In the lab, ZnTe (F-43m) shows an electron affinity of 3.5 eV (300 K). According to DFT-r2SCAN, a ZnTe(010) slab in #59 (13.2 Å film) has a CBM depth below vacuum of 3.31 eV.
According to DFT-r2SCAN, the (10-10) surface of alpha-UO3 in P-3m1 (16.3 Å film) has a CBM depth below vacuum of 5.74 eV.
According to DFT-r2SCAN, a freestanding sheet of ZrSnO3 in #148 (1 layer) has a CBM depth below vacuum of 2.38 eV.
At the DFT (LDA) level, a Ga4BP4Sb(11-20) slab in #160 (7.6 Å film) shows a CBM depth below vacuum of 4.52 eV.
At the DFT-HSE06 level, a RuLaSbO6(11-20) slab in #149 (10.5 Å film) shows a CBM depth below vacuum of 4.36 eV.
At the DFT-PBEsol level, a ThNa2F6(10-10) slab in #150 (5.2 Å film) shows a CBM depth below vacuum of 1.29 eV.
At the r2SCAN+SOC level, the (101) surface of Tl2SeI4 in I4/mmm (17.6 Å film) shows a CBM depth below vacuum of 3.91 eV.
At the DFT-HSE06 level, a CuLi3Cl4(11-20) slab in #160 (9.5 Å film) shows a CBM depth below vacuum of 2.04 eV.
At the DFT-HSE06 level, an Ag3Ni2PtO6(010) slab in #12 (9.0 Å film) (remark: doubtful) shows a CBM depth below vacuum of 5.59 eV.
According to DFT-HSE06, a TiSrSb2(11-20) slab in #166 (4.1 Å film) (remark: doubtful: this k-mesh is coarse for a metal) has a CBM depth below vacuum of 3.13 eV.
At the DFT-r2SCAN level, a SnAu2SrSe4(010) slab in #23 (7.9 Å film) shows a CBM depth below vacuum of 4.18 eV.
According to MS1, a HfTlS2Cl(010) slab in #11 (12.8 Å film) has a CBM depth below vacuum of 4.19 eV.